Computed values

Compound, Space group, Case, Functional, Remark, E_surf [J/m²]
Y₂PtO₅(111) slab, C2/m, -, DFT-PBEsol, -, 1.37
Te₇Se₂(100) slab, P2/c, -, DFT-r2SCAN, -, 0.13
DyS₂(100) slab, P2₁/c, terminated at a different atomic plane, r2SCAN+rVV10, -, 0.90
In₂AlSb₃(100) slab, I-4m2, -, r2SCAN+rVV10, -, 0.61
PF₃(012) slab, Pnma, -, r2SCAN+rVV10, -, 0.09
Na₂PrAsSeS₃(11-3) slab, P2₁, -, r2SCAN+rVV10, -, 0.44
double perovskite Cs₂InSbCl₆(210) slab, -, -, r2SCAN+rVV10, perhaps lowered by a distortion, 0.18
MnGe₂O₆(210) slab, P4₂/mnm, -, DFT-r2SCAN, may be polar, 1.41
Ta2NbB2, Cmmm, (061) surface, DFT-r2SCAN, -, 3.33
K₄Zn₇Sn₆Sb₁₀(11-20) slab, R3c, -, DFT-r2SCAN, -, 0.37
NaLiCa₄Sb₂O₂(111) slab, P-4m2, -, r2SCAN+rVV10, -, 0.84
SnGeTe₂(10-14) slab, R3m, -, r2SCAN+rVV10, -, 0.34
Hf₂Sb₃(112) slab, P4/nmm, -, r2SCAN+rVV10, -, 0.90
Cd2Sn5O9Te2, P1, (001) surface, r2SCAN+rVV10, -, 0.12
MgGa₂SnAs₄(103) slab, I-42m, -, r2SCAN+rVV10, -, 0.82
Ta₃Ru(114) slab, P4/mmm, -, DFT-r2SCAN, -, 3.05